First-principles data

MgLi2SiSe2S2 in C2
functional: PBEsol
bulk modulus: 42 GPa

MgSc$_5$N$_6$ in C2/m, #12
functional: PET-OMAD-S (machine-learned potential)
bulk modulus: 194 GPa

Mg$_2$ZnNiO$_4$ in Cmmm, #65
functional: MACE-MPA-0 (machine-learned potential)
remark: not the ground state
bulk modulus: 166 GPa

ZrSe in Cmcm, #63
functional: SevenNet-0 (machine-learned potential)
bulk modulus: 93 GPa